| crystal | symmetry | case | method | remark | result | experiment |
|---|---|---|---|---|---|---|
| tetragonal NdCuGe | I41md, no. 109 | - | r2SCAN meta-GGA | - | mass per unit volume 7.43 g cm⁻³; E_compound − E_competing phases 39 meV/atom; Fermi-level density of states 0.61 per eV per atom | - |
| K4Zn5Mo6O25 | R3 | - | r2SCAN meta-GGA | - | formation enthalpy -1.99 eV/atom | - |
| triclinic CrZr31O15N33 | P1, no. 1 | - | r2SCAN meta-GGA | - | mass per unit volume 5.74 g cm⁻³; E_compound − E_competing phases 34 meV/atom | - |
| LaNb3O9 | Pmma | (010) surface | DFT (PBEsol) | perhaps lowered by a distortion | surface energy σ 1.02 J/m² | - |
| orthorhombic Cu2HgSnTe4 | Pnma, no. 62 | - | r2SCAN+rVV10 | - | shear modulus G 18 GPa; modulus of elasticity 45 GPa | - |
| monoclinic Tc3Si | C2/m, no. 12 | - | DFT (PBEsol) | - | mass per unit volume 10.04 g cm⁻³; E_compound − E_competing phases -16 meV/atom; Fermi-level density of states 0.58 per eV per atom | Tc3Si (phase not stated): density = 9.822 g/cm³ (X-ray) |
| TiV2O7 | Pa-3 | (100) surface | r2SCAN meta-GGA | - | ionization potential 8.82 eV | - |
| CaAu3Ga4 | P4/mmm | - | r2SCAN+rVV10 | - | mean atomic volume 19.6 Å³ per atom | - |